compound & theory & remark & electronic energy change of the reaction, ΔE [eV] & Gibbs reaction energy at 200 °C, all gases at 1 bar each [eV] & Gibbs reaction energy at 300 °C, all gases at 1 bar each [eV] & Gibbs reaction energy at 400 °C, all gases at 1 bar each [eV] \\
\hline
reaction Ru(MeCp)2(g) + 31 O3(g) → Ru(s) + 12 CO2(g) + 31 O2(g) + 7 H2O(g) & rev-vdW-DF2 & this method missed its lab check, putting depositions too far uphill & -104.95 & -116.85 & -119.45 & -121.99 \\